{"compound": "Li5Al10Nb3V2N20", "space_group": "P2_1", "method": "a switching path (energies and Berry phases in r²SCAN)", "intrinsic ferroelectric switching field E_sw [MV/cm]": 22.2}
{"compound": "MoO3", "space_group": "Pc", "method": "a switching path (energies and Berry phases in r²SCAN+U)", "intrinsic ferroelectric switching field E_sw [MV/cm]": 7.0}